Computed values

We ran DFT-r2SCAN on ThCoGe (thorium cobalt germanide) (P6_3/mmc, no. 194) and found that its r²SCAN-calculated μ_0M_s is 0.15 T.